Mg4NiIn (space group Immm) by DFT-r2SCAN => Ni-site V_zz -2.29 ×10²¹ V/m², η_Q(Ni) 0.23, absolute value of the nuclear quadrupole coupling constant of nickel 8.98 MHz, highest pure quadrupole resonance frequency of nickel 4.53 MHz, In-site V_zz -4.16 ×10²¹ V/m², η_Q(In) 0.91
wurtzite-derived orthorhombic ZnSnN2 (space group Pna21) by DFT-r2SCAN => Zn-site V_zz -0.72 ×10²¹ V/m², η_Q(Zn) 0.67, absolute value of the nuclear quadrupole coupling constant of zinc 2.13 MHz, highest pure quadrupole resonance frequency of zinc 0.596 MHz, Sn-site V_zz -2.41 ×10²¹ V/m², η_Q(Sn) 0.12
Sc5Mg2Pd2Ag (space group P4/mbm) by DFT-r2SCAN => Mg-site V_zz -0.38 ×10²¹ V/m², η_Q(Mg) 0.49, absolute value of the nuclear quadrupole coupling constant of magnesium 1.84 MHz, highest pure quadrupole resonance frequency of magnesium 0.528 MHz, Pd-site V_zz 9.72 ×10²¹ V/m², η_Q(Pd) 0.83
potassium thallium copper bromide (KTlCu2Br4) (space group I222) by r²SCAN+rVV10 => Cu-site V_zz -6.92 ×10²¹ V/m², η_Q(Cu) 0.06, absolute value of the nuclear quadrupole coupling constant of copper 36.8 MHz, highest pure quadrupole resonance frequency of copper 18.4 MHz, Br-site V_zz 19.4 ×10²¹ V/m², η_Q(Br) 0.38
molybdenum manganese phosphide (MoMnP) (space group P-62m) by DFT-r2SCAN => Mo-site V_zz -6.76 ×10²¹ V/m², η_Q(Mo) 0.88, absolute value of the nuclear quadrupole coupling constant of molybdenum 3.60 MHz, highest pure quadrupole resonance frequency of molybdenum 0.969 MHz, Mn-site V_zz 2.51 ×10²¹ V/m², η_Q(Mn) 0.33
Y2ZrNiCu2Al3 (space group Amm2) by DFT-r2SCAN => Ni-site V_zz -1.99 ×10²¹ V/m², η_Q(Ni) 0.43, absolute value of the nuclear quadrupole coupling constant of nickel 7.80 MHz, highest pure quadrupole resonance frequency of nickel 4.02 MHz, Cu-site V_zz 2.49 ×10²¹ V/m², η_Q(Cu) 0.20
intermetallic Ca2MgCu3Ga4 (space group P-4m2) by DFT-r2SCAN => Ca-site V_zz 1.52 ×10²¹ V/m², η_Q(Ca) 0.24, absolute value of the nuclear quadrupole coupling constant of calcium 1.50 MHz, highest pure quadrupole resonance frequency of calcium 0.319 MHz, Mg-site V_zz -0.61 ×10²¹ V/m², η_Q(Mg) 0.00
cesium silver cadmium chloride (Cs2AgCdCl5) (space group Cmc21) by r²SCAN+rVV10 => Ag-site V_zz 11.0 ×10²¹ V/m², η_Q(Ag) 0.64, Cd-site V_zz -6.62 ×10²¹ V/m², η_Q(Cd) 0.87
CaB2C2 (space group P4/mbm) by DFT-r2SCAN => Ca-site V_zz -0.64 ×10²¹ V/m², η_Q(Ca) 0.00, absolute value of the nuclear quadrupole coupling constant of calcium 0.634 MHz, highest pure quadrupole resonance frequency of calcium 0.136 MHz, B-site V_zz 2.54 ×10²¹ V/m², η_Q(B) 0.16
Ca2CoF7 (space group Pnma) by r²SCAN+U => Co-site V_zz 20.4 ×10²¹ V/m², η_Q(Co) 0.01, absolute value of the nuclear quadrupole coupling constant of cobalt 207 MHz, highest pure quadrupole resonance frequency of cobalt 44.4 MHz
La8CoCu2 (space group C2/m) by DFT-r2SCAN => Co-site V_zz -0.30 ×10²¹ V/m², η_Q(Co) 0.53, absolute value of the nuclear quadrupole coupling constant of cobalt 3.05 MHz, highest pure quadrupole resonance frequency of cobalt 0.634 MHz, Cu-site V_zz 3.81 ×10²¹ V/m², η_Q(Cu) 0.77
intermetallic TiPd2Cu (space group P4/mmm) by DFT-r2SCAN => Ti-site V_zz 2.00 ×10²¹ V/m², η_Q(Ti) 0.00, absolute value of the nuclear quadrupole coupling constant of titanium 11.9 MHz, highest pure quadrupole resonance frequency of titanium 2.56 MHz, Pd-site V_zz -4.85 ×10²¹ V/m², η_Q(Pd) 0.00